crystal, symmetry, system, theory, remark, result
TaRu5Si4, P4/mmm, +1.5% biaxial strain in the (110) plane, HSE06, doubtful, energy relative to the unstrained cell 5.461 meV/atom
Ag2O3, Fdd2, +1.5% [001] uniaxial strain, r2SCAN, -, "energy relative to the unstrained cell 0.329 meV/atom; uniaxial stress, positive in tension 0.557 GPa"
ZnBe3Se4, P-43m, biaxially strained by +1% in the (110) plane, PET-MAD-S 1.6 (machine-learned potential), -, "energy relative to the unstrained cell 1.876 meV/atom; mean in-plane stress, positive in tension 1.592 GPa"
CuPt-ordered AlInP2, R3m, biaxially strained by -2% in the (0001) plane, SCAN+rVV10, -, "energy relative to the unstrained cell 10.35 meV/atom; mean in-plane stress, positive in tension -3.548 GPa"
Mg2BaO3, Immm, biaxially strained by -1.5% in the (010) plane, MACE-MPA-0 (machine-learned potential), -, "energy relative to the unstrained cell 3.220 meV/atom; mean in-plane stress, positive in tension -2.633 GPa"
zinc-blende SiGe, F-43m, -0.5% uniaxial strain along [110], Tersoff (force field), -, "energy relative to the unstrained cell 0.242 meV/atom; uniaxial stress, positive in tension -0.729 GPa"
AlB3N4, P-4m2, biaxially strained by +3.6% in the (001) plane, SG4, -, "energy relative to the unstrained cell 34.56 meV/atom; mean in-plane stress, positive in tension 21.54 GPa"
RhBaO6I, P312, [11-20]–[0001] shear strain: +4.5%, PBEsol, -, energy relative to the unstrained cell 3.142 meV/atom; shear stress 1.415 GPa